Computed values

r2SCAN meta-GGA gives LiAu2SbS4 (space group I-4) a lowest optical phonon at the zone centre (negative if imaginary) of -36.53 cm⁻¹.

DFT (PBEsol) gives vanadium carbide (space group #63) (lattice fixed to that of VB) a mean distance to the nearest neighbour of 2.030 Å and a mean distance from the C site to its 2 nearest neighbours of 2.073 Å.

DFT (PBEsol) gives TaTi<sub>2</sub>Si<sub>3</sub>C<sub>6</sub> (space group #156) a lowest optical phonon at the zone centre (negative if imaginary) of 48.85 cm⁻¹.

DFT (PBEsol) predicts that zinc-blende beryllium selenide (under biaxial strain of +1.5% in the (001) plane) has an energy relative to the unstrained cell of 3.119 meV/atom and a mean in-plane stress, positive in tension of 1.991 GPa.

PET-OMAD-S (machine-learned potential) predicts that Tl<sub>2</sub>HgSiSe<sub>4</sub> (space group #121) has a formation energy of -0.26 eV/atom.

DFT (PBEsol) gives Mg<sub>3</sub>ZnO<sub>4</sub> (space group #47) (16 GPa) a volume of 8.7 Å³/atom.

HSE06 hybrid DFT predicts that Bi<sub>2</sub>Te<sub>2</sub>O<sub>7</sub> (space group #12) (uniaxial strain ∥ [100]: +1%) has a computed smallest direct gap of 4.200 eV.

r2SCAN meta-GGA predicts that Ni2AuGa (space group Fm-3m) has a lowest optical phonon at the zone centre (negative if imaginary) of 148.1 cm⁻¹.

DFT (PBEsol) predicts that W<sub>2</sub>TaMo<sub>3</sub> (space group #99) has a density of states within about 0.2 eV of the Fermi level of 0.483 states/eV per atom, a shear modulus (Hill average) of 130.8 GPa, a Young's modulus (Hill average) of 340.0 GPa, an elastic constant C11 of 502.2 GPa, an elastic constant C12 of 177.4 GPa and an elastic constant C13 of 173.7 GPa.

DFT (PBEsol) gives GdPt<sub>5</sub>Al<sub>2</sub> (space group #139) a transverse speed of sound in a polycrystal of 2.146 km/s and an elastic Debye temperature of 286.6 K.

HSE06 hybrid DFT gives SnGeSe<sub>4</sub> (space group #5) (uniaxial strain ∥ [100]: -2%) a computed smallest direct gap of 2.439 eV, an energy relative to the unstrained cell of 0.532 meV/atom and a uniaxial stress, positive in tension of -0.262 GPa.

LC-ωPBE gives Zn<sub>3</sub>Zr<sub>2</sub>TiN<sub>6</sub> (space group #157) (remark: doubtful: it includes the strain energy of another functional's geometry) an energy of mixing from ZnZrN2 and ZnTiN2 in the P3m1 structure of 9.043 meV/atom.

r2SCAN meta-GGA gives Ba4BiP3O10 (space group P1) a formation energy of -2.49 eV/atom.

DFT (PBEsol) gives nickel germanate (space group #227) (under biaxial strain of -2% in the (001) plane) a volume of 9.7 Å³/atom.

MACE-MPA-0 (machine-learned potential) gives YbNi<sub>2</sub>Si<sub>2</sub> (space group #139) (under biaxial strain of -0.75% in the (100) plane) a volume of 15.0 Å³/atom.

DFT (PBEsol) predicts that IrWO<sub>5</sub> (space group #38) has a density of states within about 0.2 eV of the Fermi level of 0.239 states/eV per atom, a shear modulus (Hill average) of 90.67 GPa, a Young's modulus (Hill average) of 239.8 GPa, a Poisson's ratio (Hill average) of 0.322, a longitudinal speed of sound in a polycrystal of 6.426 km/s and a transverse speed of sound in a polycrystal of 3.292 km/s.

HSE06 hybrid DFT gives pyrite platinum diphosphide a formation energy of -0.86 eV/atom.

r2SCAN+D3(BJ)-ATM predicts that RbPdO6Br (space group P312) (remark: without LO-TO splitting) has a highest zone-center phonon frequency of 670 cm-1.

AM05 gives AlB2-type zirconium diboride (space group #191) (uniaxial strain ∥ [1-100]: -1.6%) a density of states within about 0.2 eV of the Fermi level of 0.098 states/eV per atom.

B3LYP gives 3R-indium monoselenide a computed smallest direct gap of 1.344 eV. As measured, it has a smallest direct gap of 1.35 eV (rhombohedral).

PET-MAD-S 1.6 (machine-learned potential) gives MgCdS<sub>2</sub> (space group #122) a highest zone-centre vibration of the computed cell of 352.2 cm⁻¹.

HSE06 hybrid DFT gives LiY<sub>2</sub>AuO<sub>2</sub>Te<sub>2</sub> (space group #115) (remark: without LO-TO splitting) a highest zone-center phonon frequency of 473 cm-1.

HSE06+D3(BJ) gives V<sub>3</sub>Te<sub>2</sub> (space group #139) a volume of 17.4 Å³/atom.

PET-OMAD-S (machine-learned potential) gives Ti2NbAl5 (space group I4/mmm) a shear modulus (Hill average) of 74.84 GPa, a Young's modulus (Hill average) of 183.8 GPa, an elastic constant C11 of 182.7 GPa, an elastic constant C12 of 73.63 GPa, an elastic constant C13 of 78.11 GPa and an elastic constant C33 of 189.6 GPa.